Computed values

At the HSE06 ΔSCF on r2SCAN+rVV10 geometries level, a Hf atom (in C8H25HfN4; bonded to 4 N, and to 2 O of the surface) of reacted Hf(NMe2)4 (turned into C8H25HfN4 (with H from the slab, on In and O)) on hydroxyl-terminated bixbyite In2O3(111) with 3.4 bridging OH groups per square nanometer (coverage = 0.56/nm2) (remark: not checked against measurements; other products may be lower; less sure for a transition metal in a compound) shows a XPS chemical shift of Hf 4f7/2 with respect to Hf bonded to 4 N in TDMAHf vapor of -0.18 eV.

At the HSE06 on r2SCAN geometries level, an O atom (bonded to 3 In; to 4 In without the defect; 2.14 Å from the defect) at interstitial H (charge -1; as a hydroxyl; nearest metals In at 2.5 Å, In at 2.5 Å, In at 2.8 Å, In at 3.0 Å and In at 3.3 Å) in amorphous In-Ga-O with In:Ga = 3:1 (remark: such values missed their lab check; a learned potential made the glass; it may ionize in a larger cell; metals trap two of the electrons, and in HSE06 such forms are almost never as stable as charge +1; includes a lasting rearrangement of the glass) shows a ¹⁷O NMR quadrupolar coupling parameter C_Q of 4.30 MHz.